DFT results

orthorhombic ScCuHfS4 (space group Imma), point defect P_S (next to 1 Cu, 1 Hf and 2 Sc), 1/16 substitution | r2SCAN+D3(BJ) | theoretical occupied-unoccupied gap 0.000 eV
rhombohedral Al6BP7 (space group R3m), point defect Va_Al^0 (site 5 of 6), 56-site supercell | PBEsol | theoretical occupied-unoccupied gap 0.000 eV
yavapaiite-type SrGeP2O8 (space group C2/m), point defect Sn_P, 1/8 substitution | DD-RSH-CAM | theoretical occupied-unoccupied gap 6.041 eV | net spin magnetization integrated over the cell 1 Bohr magnetons | largest single-site spin moment (m_max) 0.887 Bohr magnetons
MgNbRuIr (space group F-43m), neutral Mg-on-Nb antisite, 32-atom cell | PBEsol | theoretical occupied-unoccupied gap 0.000 eV
rhombohedral Ga2Al5As4Sb3 (space group R3m), point defect Va_Sb^0 (site 3 of 3), 42-site supercell | HSE06 | theoretical occupied-unoccupied gap 0.000 eV
RbInBiH (space group R3m), neutral Bi vacancy, 32-atom cell | HSE06 | theoretical occupied-unoccupied gap 0.000 eV
GaAlP2 (space group Pmm2), neutral P-on-Al antisite (site 1 of 2), 48-atom cell | B3LYP | theoretical occupied-unoccupied gap 1.171 eV
trigonal Bi5SbS4Te5 (space group P3m1) | rVV10 | theoretical occupied-unoccupied gap 0.143 eV
rhombohedral Ga4BAs4Sb (space group R3m), point defect Sb_As^0 (site 3 of 4), 40-site supercell | HSE06 | theoretical occupied-unoccupied gap 0.000 eV
trirutile nickel tantalate, point defect Ru_Ni, 1/4 substitution | PBEsol | theoretical occupied-unoccupied gap 0.000 eV
monoclinic niobium diarsenide (NbAs2) (space group C2/m) | HSE06 | theoretical occupied-unoccupied gap 0.000 eV
rhombohedral In4Al3As4Sb3 (space group R3m), point defect Va_As^0 (site 1 of 4), 42-site supercell | mBEEF | theoretical occupied-unoccupied gap 0.000 eV